Simulation summary

Task: estimate the the learned potential PET-MAD, at its own relaxed structure and not DFT's result for RbSbSi2Te6 [P1].
Answer: volume in a learned potential, at its own relaxed structure 38.14 Å³ per atom, formation energy in a learned potential, at its own relaxed structures -0.337 eV per atom and energy above rivals in a learned potential, at its own relaxed structures 39 meV per atom

Task: estimate the the learned potential PET-MAD, at its own relaxed structure and not DFT's result for AuThTe [P4/nmm].
Answer: volume in a learned potential, at its own relaxed structure 27.44 Å³ per atom, formation energy in a learned potential, at its own relaxed structures -1.076 eV per atom and energy above rivals in a learned potential, at its own relaxed structures 84 meV per atom